{"compound": "ordered Hf0.5Zr0.5O2", "space_group": "No. 7", "system": "Vac_Zr center, polar orthorhombic phase, Hf and Zr in alternate (001) planes, charge -1, spin 1/2, about C1 symmetry, nucleus: Hf with 7 O at 2.02 to 2.39 Å, 2.39 Å from the atom with the most spin", "method": "DD-PBE0 on HSE06 geometries", "remark": "the state is in doubt", "N↑ − N↓ in the atom's Voronoi cell [electrons]": 0.000}
{"compound": "rutile titanium(IV) oxide", "system": "Fe_Ti center, charge +2, spin 2, about Cs symmetry, nucleus: Ti with 6 O at 1.86 to 2.08 Å, 2.98 Å from the atom with the most spin", "method": "r²SCAN on HSE06 geometries", "N↑ − N↓ in the atom's Voronoi cell [electrons]": -0.004}
{"compound": "4H-carborundum", "system": "W_i center, 4H polytype, charge +3, spin 1/2, about Cs symmetry, nucleus: W with 6 C at 1.98 to 2.48 Å and 5 Si at 2.25 to 2.50 Å, part of the defect and with the most spin", "method": "PBEsol on HSE06 geometries", "N↑ − N↓ in the atom's Voronoi cell [electrons]": 0.342}
{"compound": "diamond cubic Si", "space_group": "Fd-3m", "system": "interstitial C next to interstitial N, charge 0, spin 1/2, about Cs symmetry, nucleus: Si with 4 Si at 2.32 to 2.36 Å, 3.42 Å from the atom with the most spin, mean of 2 alike", "method": "r²SCAN on HSE06 geometries", "N↑ − N↓ in the atom's Voronoi cell [electrons]": 0.037}
{"compound": "α-quartz silicon(IV) oxide", "system": "As_Si center, charge 0, spin 1/2, about C2 symmetry, nucleus: Si with 4 O at 1.61 to 1.62 Å, 3.09 Å from the atom with the most spin, mean of 2 alike", "method": "HSE06", "remark": "this charge is never the stable one", "N↑ − N↓ in the atom's Voronoi cell [electrons]": 0.004, "N_p↑ − N_p↓ in the atom's PAW sphere [electrons]": 0.001, "integrated d spin density inside the atomic PAW sphere [electrons]": 0.003}
{"compound": "sinoite (disilicon dinitride oxide)", "system": "H_i–Vac_Si pair, charge -2, spin 1/2, about C1 symmetry, nucleus: Si with 3 N at 1.63 to 1.77 Å and 1 O at 1.67 Å, 4.58 Å from the atom with the most spin", "method": "r²SCAN on HSE06 geometries", "N↑ − N↓ in the atom's Voronoi cell [electrons]": 0.005}
{"compound": "hafnium(IV) oxide", "space_group": "No. 29", "system": "Vac_O–Vac_O pair, charge +1, spin 1/2, on the O site with 3 Hf at a mean 2.10 Å and the O site with 4 Hf at a mean 2.18 Å, about C1 symmetry, nucleus: Hf with 6 O at 2.10 to 2.21 Å, with the most spin", "method": "r²SCAN on HSE06 geometries", "remark": "the electron may be partly the host's own", "N↑ − N↓ in the atom's Voronoi cell [electrons]": 0.216}
{"compound": "beta-trisilicon tetranitride", "system": "C_Si–B_Si pair, charge +1, spin 1, about Cs symmetry, nucleus: Si with 4 N at 1.73 to 1.75 Å, 3.15 Å from the atom with the most spin, mean of 2 alike", "method": "HSE06", "N↑ − N↓ in the atom's Voronoi cell [electrons]": 0.001, "s contribution to the site's PAW-sphere spin magnetisation [electrons]": -0.001, "N_p↑ − N_p↓ in the atom's PAW sphere [electrons]": -0.001, "integrated d spin density inside the atomic PAW sphere [electrons]": 0.001}
{"compound": "tetragonal rutile tin(IV) oxide", "system": "Mg_Sn center, charge +1, spin 3/2, about Cs symmetry, nucleus: Sn with 6 O at 2.02 to 2.20 Å, 2.2 Å from the atom with the most spin, mean of 2 alike", "method": "r²SCAN on HSE06 geometries", "remark": "a lower, rearranged state exists; the ground state is unsure", "N↑ − N↓ in the atom's Voronoi cell [electrons]": -0.008}
{"compound": "wurtzite AlN", "space_group": "P63mc", "system": "B on Al's site, charge +1, spin 1/2, about Cs symmetry, nucleus: Al with 4 N at 1.86 to 1.88 Å, 1.88 Å from the atom with the most spin, mean of 2 alike", "method": "HSE06", "N↑ − N↓ in the atom's Voronoi cell [electrons]": 0.000, "s contribution to the site's PAW-sphere spin magnetisation [electrons]": -0.003, "N_p↑ − N_p↓ in the atom's PAW sphere [electrons]": -0.005, "integrated d spin density inside the atomic PAW sphere [electrons]": 0.004}
{"compound": "zircon-type hafnium(IV) silicate", "system": "B_Si center, charge 0, spin 1/2, about Cs symmetry, nucleus: Si with 4 O at 1.62 to 1.63 Å, 3.2 Å from the atom with the most spin", "method": "HSE06", "N↑ − N↓ in the atom's Voronoi cell [electrons]": 0.000}
{"compound": "zinc-blende SiGe", "space_group": "F-43m", "system": "B on Ge's site next to a vacancy of Si, an ordered alloy, charge 0, spin 1/2, about Cs symmetry, nucleus: Si with 4 Ge at 2.40 to 2.41 Å, 6.06 Å from the atom with the most spin", "method": "DD-PBE0 on HSE06 geometries", "N↑ − N↓ in the atom's Voronoi cell [electrons]": 0.015}